{"compound": "intermetallic WTi2Al3", "space_group": "No. 38", "method": "r2SCAN", "DOS near EF (about ±0.2 eV) [states/eV per atom]": 0.631}
{"compound": "La2FeZnO6", "space_group": "R-3", "method": "r2SCAN", "DOS near EF (about ±0.2 eV) [states/eV per atom]": 0.144, "spin polarization near EF [%]": 100, "maximum site-projected spin moment [μ_B]": 3.524}